Computed values

ferroelectric LiNbO₃ (R3c), neutral niobium vacancy, 40-atom cell, chemical potentials of the pure elements by vdW-DF (remark: doubtful: it includes the strain energy of another functional's geometry) → formation enthalpy 16.68 eV
Pb₃Hf₂SnO₉ (P3m1) by DD-r2SCANH → calculated largest energy gap near the Fermi level 4.761 eV, calculated E_gap (HOMO-LUMO) 4.761 eV
CaMg4Ir (Pmma), neutral Ir vacancy, 24-atom cell, from the pure elements by PET-OMat-S (machine-learned potential) → formation enthalpy 1.64 eV
ordered CdS₀.₄Se₀.₆(112̄0) slab (R3m), 4.2 Å thick film by DFT (r2SCAN) → ionization potential (IP) 6.07 eV
CsLaTe2 (R3m), S substituting for Te (site 1 of 2), 1 in 14 by TASK → calculated largest energy gap near the Fermi level 3.010 eV, calculated E_gap (HOMO-LUMO) 3.010 eV
KLiCrO₄(100) slab (I4̄), 5.5 Å thick film by r2SCAN+rVV10 → electron affinity χ 2.54 eV
Ga₂Al₃O₈ (C2/m) by MACE-MPA-0 (machine-learned potential) (remark: without LO-TO splitting) → highest phonon wavenumber at q = 0 (without LO–TO splitting) 705 cm-1
Cr₆GaGe (Pm3̄), lead on the gallium site, 1 out of 4 by r2SCAN+SOC (remark: doubtful: it includes the strain energy of another functional's geometry) → substitution energy 3.10 eV